Computed values

- 4H-SiC (P63mc), As on Si's site next to Si on C's site, in its lowest form at each charge: r2SCAN meta-GGA (remark: not checked against measurements) relaxation volume of the defect with charge -1, electron chemical potential at the VBM 20.8 Å^3, relaxation volume of the defect with charge -1, electron chemical potential at the CBM 20.4 Å^3, strain derivative of the defect formation energy, dE_f/dε, for biaxial tension in the (001) plane, q = -1, E_F at the VBM -429 meV/%, dE_f/dε for uniaxial stress ∥ [100] (ε > 0 in tension, q = -1, E_F = E_VBM, min. over orientations) -248 meV/%, upper limit over orientations of the formation energy vs. tensile strain slope, uniaxial stress along [100], charge -1, Fermi energy at the valence band edge -133 meV/%